Simulation summary

Compound & Space group & System & Method & Remark & Result \\
\hline
Ru2GeSi & P21 & - & GGA-PBE & - & shortest nearest-neighbor distance 2.408 Å \\
Rb$_2$SiF$_6$(110) surface & #225 & 6.1-Å-thick slab & optB88-vdW & doubtful: it includes the strain energy of another functional's geometry & surface energy per unit area 0.4 J/m² \\